compound	symmetry	system	functional	result	lab value
Ta2NbIn	P4/mmm	-	DFT (PBEsol)	mass density 12.86 g/cm^3; average nearest-neighbor distance 2.848 Å; a-axis length 3.412 Å; lattice parameter c 6.317 Å; average distance from the Ta site to its 14 nearest neighbors 3.075 Å	-
Hf1 In3 N4	No. 221	biaxially strained by -0.8% in the (110) plane	r2SCAN meta-GGA	mass density 9.490 g/cm^3; average nearest-neighbor distance 2.318 Å; distance from indium to the closest atom in its first coordination shell 2.318 Å; maximum distance from In to its first-shell neighbors 2.337 Å; lattice strain perpendicular to the (110) planes 0.809 %	-
Au1 B4	No. 166	-	r2SCAN meta-GGA	mass density 9.072 g/cm^3; average nearest-neighbor distance 1.841 Å; a-axis length 2.929 Å; lattice parameter c 17.75 Å; average distance from the Au site to its 8 nearest neighbors 2.438 Å	-
Cl6 Rb1 V1	No. 216	-	HSE06 hybrid DFT	mass density 2.261 g/cm^3; average nearest-neighbor distance 2.414 Å; a-axis length 10.08 Å; average distance from the Rb site to its 12 nearest neighbors 3.576 Å	-
Al1 Au1 S2	No. 122	-	HSE06 hybrid DFT	mass density 5.721 g/cm^3; average nearest-neighbor distance 2.329 Å; a-axis length 5.622 Å; lattice parameter c 10.58 Å; average distance from the S site to its 4 nearest neighbors 2.394 Å	-
Mg3Cd4S5Se2	R3m	-	r2SCAN meta-GGA	mass density 3.953 g/cm^3; average nearest-neighbor distance 2.512 Å; a-axis length 4.154 Å; lattice parameter c 70.88 Å; average distance from the Cd site to its 4 nearest neighbors 2.553 Å	-
Be4 Hg1 Se4 Te1	No. 44	-	HSE06 hybrid DFT	mass density 5.585 g/cm^3; average nearest-neighbor distance 2.312 Å; a-axis length 3.812 Å; cell parameter along the b axis 3.813 Å; lattice parameter c 27.82 Å; average distance from the Be site to its 4 nearest neighbors 2.300 Å	-
Ag1 Mg1 Pd2	No. 225	-	r2SCAN meta-GGA	mass density 9.043 g/cm^3; average nearest-neighbor distance 2.740 Å; a-axis length 6.328 Å; average distance from the Ag site to its 8 nearest neighbors 2.740 Å	-
S3 Se4 Sn2 Te1 Ti2	No. 1	-	r2SCAN meta-GGA	mass density 3.987 g/cm^3; average nearest-neighbor distance 2.370 Å; a-axis length 6.643 Å; cell parameter along the b axis 6.758 Å; lattice parameter c 8.325 Å; S–neighbour distance averaged over the 2 closest atoms 2.351 Å	-
Sn5SSe2Te2	I4mm	-	HSE06 hybrid DFT	mass density 5.883 g/cm^3; average nearest-neighbor distance 2.847 Å; a-axis length 4.339 Å; lattice parameter c 31.14 Å; average distance from the Sn site to its 6 nearest neighbors 3.093 Å	-
MnVF6	R-3	-	r2SCAN meta-GGA	mass density 3.649 g/cm^3; average nearest-neighbor distance 1.891 Å; a-axis length 5.041 Å; lattice parameter c 13.64 Å; average distance from the V site to its 6 nearest neighbors 1.870 Å	-
Nb1 Rh2 Zn1	No. 139	-	r2SCAN meta-GGA	mass density 10.38 g/cm^3; average nearest-neighbor distance 2.687 Å; a-axis length 4.081 Å; lattice parameter c 6.993 Å; average distance from the Nb site to its 12 nearest neighbors 2.753 Å	-
K2NaBr3	Immm	-	HSE06 hybrid DFT	mass density 2.803 g/cm^3; average nearest-neighbor distance 3.153 Å; a-axis length 4.522 Å; cell parameter along the b axis 6.515 Å; lattice parameter c 13.71 Å; Br–neighbour distance averaged over the 6 closest atoms 3.232 Å	-
Ag1 Hg1 Na1 Se1 Si1 Te3	No. 1	-	DFT (PBEsol)	mass density 5.830 g/cm^3; average nearest-neighbor distance 2.541 Å; a-axis length 5.940 Å; cell parameter along the b axis 6.110 Å; lattice parameter c 7.358 Å; Ag–neighbour distance averaged over the 4 closest atoms 2.752 Å	-
ditungsten nitride	No. 59	-	r2SCAN meta-GGA	mass density 17.50 g/cm^3; average nearest-neighbor distance 2.134 Å; a-axis length 2.875 Å; cell parameter along the b axis 4.186 Å; lattice parameter c 6.021 Å; average distance from the W site to its first coordination shell 2.175 Å	W2N (cubic, Fm-3m): density 17.8 g/cm³ (298 K)
Sr2Mg2Pd2Sn3Ge	C2	-	r2SCAN meta-GGA	mass density 5.978 g/cm^3; average nearest-neighbor distance 2.815 Å; a-axis length 6.417 Å; cell parameter along the b axis 11.75 Å; lattice parameter c 6.378 Å; ∠(a, c) of the conventional cell 90.81 °	-
Cd3In2GaP3Se3	Cm	-	HSE06 hybrid DFT	mass density 5.119 g/cm^3; average nearest-neighbor distance 2.509 Å; a-axis length 7.207 Å; cell parameter along the b axis 12.49 Å; lattice parameter c 7.367 Å; ∠(a, c) of the conventional cell 109.0 °	-
C1 Fe1 Se2 Ta1	No. 156	-	r2SCAN+D3(BJ)	mass density 8.687 g/cm^3; average nearest-neighbor distance 2.258 Å; a-axis length 3.254 Å; lattice parameter c 8.478 Å; average distance from the Fe site to its 3 nearest neighbors 2.028 Å	-
Ni1 Ru1 V1	No. 187	-	r2SCAN meta-GGA	mass density 9.398 g/cm^3; average nearest-neighbor distance 2.429 Å; a-axis length 4.152 Å; lattice parameter c 2.494 Å; average distance from the Ru site to its 14 nearest neighbors 2.672 Å	-
CaLaAsS	R3m	-	r2SCAN meta-GGA	mass density 4.410 g/cm^3; average nearest-neighbor distance 2.984 Å; a-axis length 4.267 Å; lattice parameter c 20.48 Å; average distance from the S site to its 6 nearest neighbors 3.009 Å	-
Lu3TlC	Pm-3m	-	DFT (PBEsol)	mass density 11.72 g/cm^3; average nearest-neighbor distance 2.554 Å; a-axis length 4.718 Å; average distance from the Lu site to its 2 nearest neighbors 2.359 Å	-
Br1 I5 K2 Li1 Sc1	No. 8	-	r2SCAN meta-GGA	mass density 3.807 g/cm^3; average nearest-neighbor distance 2.946 Å; a-axis length 10.91 Å; cell parameter along the b axis 12.00 Å; lattice parameter c 7.813 Å; ∠(a, c) of the conventional cell 133.9 °	-
BaTe3	C2/m	-	r2SCAN meta-GGA	mass density 5.697 g/cm^3; average nearest-neighbor distance 3.147 Å; a-axis length 11.57 Å; cell parameter along the b axis 5.695 Å; lattice parameter c 4.691 Å; ∠(a, c) of the conventional cell 101.3 °	-
Cr1 Ru1 Ta1 Zr1	No. 99	-	r2SCAN meta-GGA	mass density 10.92 g/cm^3; average nearest-neighbor distance 2.729 Å; a-axis length 3.164 Å; lattice parameter c 6.463 Å; average distance from the Zr site to its 14 nearest neighbors 2.971 Å	-
Cd5 Mg1 S4 Te2	No. 25	-	r2SCAN meta-GGA	mass density 4.795 g/cm^3; average nearest-neighbor distance 2.580 Å; a-axis length 4.306 Å; cell parameter along the b axis 12.95 Å; lattice parameter c 6.025 Å; Te–neighbour distance averaged over the 4 closest atoms 2.785 Å	-
N4 V3 W1	No. 25	-	r2SCAN meta-GGA	mass density 9.121 g/cm^3; average nearest-neighbor distance 2.079 Å; a-axis length 2.778 Å; cell parameter along the b axis 5.365 Å; lattice parameter c 4.797 Å; average distance from the V site to its 6 nearest neighbors 2.083 Å	-
Sr2CaZr3N6	C2/m	-	HSE06 hybrid DFT	mass density 5.646 g/cm^3; average nearest-neighbor distance 2.329 Å; a-axis length 5.790 Å; cell parameter along the b axis 10.03 Å; lattice parameter c 6.115 Å; ∠(a, c) of the conventional cell 108.4 °	-
Al4PAs2Sb	I-4	-	r2SCAN meta-GGA	mass density 3.588 g/cm^3; average nearest-neighbor distance 2.450 Å; a-axis length 5.752 Å; lattice parameter c 11.49 Å; average distance from the Al site to its 4 nearest neighbors 2.492 Å	-
Au3 Mg1 Mo2	No. 123	-	r2SCAN meta-GGA	mass density 13.63 g/cm^3; average nearest-neighbor distance 2.783 Å; a-axis length 2.783 Å; lattice parameter c 12.70 Å; average distance from the Au site to its 12 nearest neighbors 2.854 Å	-
VNbC2	P-6m2	-	r2SCAN meta-GGA	mass density 5.835 g/cm^3; average nearest-neighbor distance 2.074 Å; a-axis length 3.593 Å; lattice parameter c 4.274 Å; average distance from the V site to its 5 nearest neighbors 2.099 Å	-
BaCaS2	R-3m	-	r2SCAN meta-GGA	mass density 3.595 g/cm^3; average nearest-neighbor distance 2.982 Å; a-axis length 4.277 Å; lattice parameter c 21.13 Å; average distance from the Ba site to its 6 nearest neighbors 3.146 Å	-
Ga1 La1 Pd1 Si1	No. 160	-	r2SCAN meta-GGA	mass density 6.866 g/cm^3; average nearest-neighbor distance 2.674 Å; a-axis length 4.212 Å; lattice parameter c 16.20 Å; average distance from the Si site to its 6 nearest neighbors 2.645 Å	-